Simulation summary

crystal & space group & case & functional & remark & result \\
\hline
Ag3AsSe4 & P-43m & Ge substituting for As, 1 in 4 & PBEsol & - & ΔE_sub -0.80 eV \\
barium palladium aluminum boride (Ba₂Pd₆AlB) & No. 12 & neutral point defect Baᵢ, 30-atom supercell & PBEsol & - & density of states within about 0.4 eV of the Fermi energy 0.388 states/eV per atom \\
Co-Os-Ga compound Co₂Os₂Ga & No. 8 & - & MACE-MPA-0 (machine-learned potential) & - & formation energy from the elements 0.10 eV per atom \\
Mg2HgZnTe4 & P-4m2 & Ga substituting for Zn, 1 in 4 & r²SCAN+D3(BJ)-ATM & doubtful & ΔE_sub 0.94 eV \\
manganese ruthenium arsenide (MnRu₂As) & No. 225 & (110) face, film 4.2 angstroms in thickness & LDA & - & density of states within about 0.2 eV of the Fermi energy 1.204 states/eV per atom; electron spin polarization in an energy window around EF 47.75 %; largest on-site spin moment 3.115 Bohr magnetons \\
zirconium lead antimonide (Zr₅Pb₃Sb) & No. 193 & neutral point defect Zr_Pb, 36-atom supercell, referenced to the pure elements & PET-MAD-S 1.6 (machine-learned potential) & - & formation energy E_f 1.74 eV \\
V₃MnRe₂Co₃Pt₃ & No. 2 & - & PBEsol & doubtful: it relaxed to a cell whose proportions differ from the given one's by over 8% & mean atomic volume 12.7 A^3/atom \\
AlB3As4 & R3m & Si substituting for As (site 4 of 4), 1 in 16 & r²SCAN+D4 & - & ΔE_sub 0.40 eV \\